First-principles data

PET-OMat-S (machine-learned potential) predicts that VTiSi2 (Pmmm) has an arithmetic mean of the Voigt and Reuss shear moduli of 61.14 GPa, a polycrystalline Young's modulus (Hill) of 161.0 GPa, a ν$_{H}$ of 0.317, a longitudinal wave velocity of the polycrystalline aggregate of 6.997 km s⁻¹, a v$_{t}$ (polycrystal) of 3.622 km s⁻¹ and a Debye temperature from elastic wave velocities of 503.2 K.
LDA predicts that CaAgAs (P63/mmc) (on the lattice of SrAgAs) has a K$_{0}$ of 44 GPa.
GGA-PBEsol predicts that MnVB (Fmmm, #69) has a DOS within ~0.2 eV of E$_{F}$ of 0.934 states/eV per atom, a spin polarisation in the vicinity of the Fermi level of -1.30 % and a largest local spin magnetic moment μ$_{spin}$ of 0.378 μB.
PET-MAD-S 1.6+D3(BJ) (machine-learned potential) predicts that 1T-HfSe$_{2}$ has a cell volume per atom of 25.1 Å^3/atom.